compound  system  functional  remark  Arrhenius activation energy of molecular desorption (250 °C) [eV]  log10 of the rate constant of molecular desorption in s⁻¹ (150 °C)  log10 of the rate constant of molecular desorption in s⁻¹ (250 °C)  log10 of the rate constant of molecular desorption in s⁻¹ (350 °C)
a-SiO2 slab with 4.1 surface OH per nm²  bis(ethylcyclopentadienyl)ruthenium adsorbed on a full inhibitor layer of 2,2,6,6-tetramethyl-3,5-heptanedione (enol) (bound by Hthd + OH* → C11H19O2* + H2O; 1.4 per nm²), less one molecule per cell,, 1.45 nm² surface unit cell  transition-state theory on rev-vdW-DF2//r²SCAN+rVV10  not checked against measurements; one patch of a glass that a learned potential made; the slab has a lower form; with estimated vibrations  0.82  8.5  10.4  11.6